| Formula | Case | Functional | Remark | Result |
|---|---|---|---|---|
| CCHCHCHCHC/C54-TiSi2(111) (Si-terminated) | - | RPBE//rev-vdW-DF2 | the same calculation in rev-vdW-DF2 missed its lab check | formation energy relative to CH4(g) and H2(g) 9.13 eV |
| holes self-trapped as a peroxide in the +2 charge state in amorphous indium gallium oxide (In:Ga atomic ratio 3:1) | localized within a few Å of a VBM O site, initial d(O–In) = 2.05, 2.14, 2.19 Å, EF = E_CBM, vs. the pristine film | r2SCAN meta-GGA | a learned potential made the glass; not checked against measurements, and a related check on crystals missed; one site in one model | defect formation energy E^f[X^q] for q = +2 1.87 eV |
| substitutional N at the O site in a-InGaZnO with In:Ga:Zn = 2:2:1 | O site originally coordinated by Ga (1.83 Å), Zn (1.99 Å) and In (2.18 Å), EF at the CBM, referenced to ½N2 and ½O2 | HSE06 hybrid DFT | a learned potential made the glass; not checked against measurements, and a related check on crystals missed; one site in one model | defect formation energy E^f[X^q] for q = +1 5.67 eV; defect formation energy E^f[X^q] for q = -1 4.09 eV |
| SiH2N(CH3)2(ads) on Mo(111) | - | r2SCAN+rVV10//rev-vdW-DF2 | the same calculation in rev-vdW-DF2 missed its lab check | reaction energy of formation from gaseous CH4, NH3, SiH4 and H2 -1.84 eV |
| cyclic CH2CH2CHCHCH adsorbed on the Si-terminated HfSi(210) surface (lattice parameters b < c < a) | - | RPBE//rev-vdW-DF2 | the same calculation in rev-vdW-DF2 missed its lab check | formation energy relative to CH4(g) and H2(g) 6.25 eV |
| adsorbed CH3O on Al/Sc-terminated Al3Sc(111) | - | optB88-vdW//rev-vdW-DF2 | the same calculation in rev-vdW-DF2 missed its lab check | E_form (ref. CH4(g), H2O(g), H2(g)) -0.71 eV |
| O vacancy near the amorphous Al2O3/amorphous SiO2 interface | 2-coordinated site (all Si) in a-SiO2, 1.7 Å away from interface 1, EF at the top of the a-Al2O3 valence band, μ set by molecular O2 | HSE06 hybrid DFT | one site in one model; not checked against measurements | E^f (q = +1) 2.58 eV; E^f (q = 0) 4.91 eV |
| adsorbed AlH(N(CH3)3) on Al3Ti(110) with Al termination | - | RPBE//rev-vdW-DF2 | the same calculation in rev-vdW-DF2 missed its lab check | formation energy w.r.t. Al(s) + CH4(g) + NH3(g) + H2(g) 2.84 eV |
| adsorbed NCH2CHN on Al/Ni-terminated NiAl(110) | - | optB88-vdW//rev-vdW-DF2 | the same calculation in rev-vdW-DF2 missed its lab check | E_form (ref. NH3(g), CH4(g), H2(g)) 2.31 eV |
| CH2C(CH)OH(ads) on Pt(111) | - | RPBE//rev-vdW-DF2 | the same calculation in rev-vdW-DF2 missed its lab check | E_form (ref. CH4(g), H2O(g), H2(g)) 4.23 eV |
| Ru(Me-amd)(CO)2 adsorbed on Ru(10-11) | Me-amd: N,N'-dimethylacetamidinate | rev-vdW-DF2 | this method missed its lab check | formation energy relative to Ru(s), CH4(g), NH3(g), H2O(g) and H2(g) 4.54 eV |
| interstitial F in amorphous In-Ga-Zn oxide (In:Ga:Zn = 3:1:2) | at a site where it rests at charge -1 as a fluoride ion, with F bonded to Zn at 1.93 Å, Zn at 2.09 Å, Zn at 2.16 Å, Fermi level at the conduction band minimum, against ½F2 | HSE06 (relaxed in HSE06) | a learned potential made the glass; not checked against measurements; one site in one model; includes a lasting rearrangement of the glass | defect formation energy E^f[X^q] for q = -1 -3.30 eV |
| N2 interstitial in amorphous InGaZnO4 with a low mass density of 4.75 g cm⁻³ | site adjoining a void, optimized at q = 0 to molecular N2, one N with no M–N bond, the other with a 2.37 Å bond to Zn, εF at the CBM, chemical potential from N2 gas | r2SCAN meta-GGA | a learned potential made the glass; not checked against measurements; without dispersion; one site in one model | defect formation energy E^f[X^q] for q = 0 -0.23 eV |
| Si vacancy close to the SiO2/strained Si0.75Ge0.25(001) interface (in-plane lattice constant of Si) | 3.3 Å into the Si0.75Ge0.25 from interface 2, at a site bonded to 1 Ge + 3 Si, Fermi level at the VBM of Si0.75Ge0.25, against Si | HSE06 hybrid DFT | one site in one model; a nearby site is lower; a lower state of another sort isn't counted; not checked against measurements | E^f (q = 0) 3.10 eV |
| C(CHCH)CHCHCHCH ring adsorbed on Ir(211) | - | rev-vdW-DF2 | this method missed its lab check | formation energy relative to CH4(g) and H2(g) 5.35 eV |
| interstitial chlorine in amorphous indium zinc oxide (In:Zn = 1:1) | at a site where it rests at charge -1 as a chloride ion, with Cl bonded to In at 2.51 Å, Zn at 2.57 Å, Zn at 2.69 Å, Zn at 2.75 Å, Fermi level at the conduction band minimum, against ½Cl2 | HSE06 hybrid DFT | a learned potential made the glass; not checked against measurements; one site in one model | defect formation energy E^f[X^q] for q = -1 0.12 eV |